Calculated properties

With HSE06 hybrid DFT, we obtain for rhombohedral Cd₃ZnCl₈ (space group R3̄m) a computed band gap of 5.05 eV.
Calculations on monoclinic Rb₃CuMg₂Cl₉ (space group C2/m) with HSE06 hybrid DFT yield a computed band gap of 2.33 eV.